Within DFT-PBE, IrO2 in P42/mnm (-0.8% uniaxial strain along [100]) is found to have a near-Fermi-level density of states (DOS, window half-width ≈ 0.2 eV) of 0.510 states/eV per atom, an E_strained − E_unstrained of 0.256 meV atom⁻¹ and a σ (uniaxial, tension positive) of -0.824 GPa.
Within DFT-PBE, fcc elemental silver is found to have a ⟨vF⟩ of 14.23 10⁵ m/s, a direction-averaged Drude plasma frequency of 9.245 eV and a product of resistivity and electron mean free path, averaged over directions of 8.316 10⁻¹⁶ Ω m². Measurements on it find a plasma energy of 9.1 eV (300 K, infrared Drude fit).
Within WC, V6GaPb in #200 is found to have a net magnetization of 0.00 Bohr magnetons per atom.
Within DFT-PBEsol, In4AlGa3P6As2 in #6 (under biaxial strain of -2.4% in the (001) plane, other dimensions fixed) is found to have a calculated direct gap Eg,dir of 0.325 eV.